At the rev-vdW-DF2 level, the decomposition of chemisorbed or physisorbed HCHO to surface-bound CH2 and O on Al/Ru-terminated RuAl(110) (remark: this method missed its lab check) shows an Ea from the adsorbed reactant of 0.69 eV and an Ea,app (from the gas-phase reactant) of -1.04 eV.
At the r²SCAN + T-matrix and Boltzmann transport level, Si on O's site in ZnInGaO4 in R3m (ordered model, (1 Zn + 3 In)-coordinated O site, charge +4, Si relaxed off the site, like an interstitial beside a vacancy, no free-carrier scattering, 1e20 defects/cm³, averaged over directions) (remark: this method missed its lab check on dopants that give free carriers; the real, disordered material conducts heat much less well; rough, as an atom is too loosely held to be harmonic) shows a LTC at 300 K with the defect modelled solely by its mass difference ΔM of 23.9 W/m·K.
According to r²SCAN+rVV10, the reaction Ga(CH3)2* → GaCH3* + CH3* (decomposition of an adsorbed fragment; the group's CH3 moves to a surface Si atom that is three or more bonds from its site, and its Ga atom bonds to a surface Ge atom that is two bonds from its site) at the two atoms of one dimer (Si-Ga(CH3)2 and Si-CH3) on otherwise bare Si0.5Ge0.5(001)-2×1 surface, biaxially strained by −2.0% to match the in-plane lattice of Si (2.36 nm² cell) (remark: a state with two lone dangling bonds may have a lower, spin-polarized form; one random arrangement of the alloy; the reference surface isn't in its lowest form; the reference surface relaxed to a lower form) has a ΔZPE of reaction of 0.05 eV.
At the HISS + transition-state theory with a kT/h prefactor level, a regular O atom near the interface of SiO2 on Si0.75Ge0.25(001) strained to Si (0.5 Å into the amorphous SiO2 from interface 2, total charge +1, reaction: H in a bond of the channel → H on the interface's O) (remark: one path at one site in one model; an end point may not be fully relaxed; more than one step, with one saddle converged; the reactants have a lower arrangement; not checked against measurements) shows a log10(k_forward [s⁻¹]), ZPE included, at 125 °C of -4.7 and a log10(k_forward [s⁻¹]), ZPE included, at 400 °C of 2.7.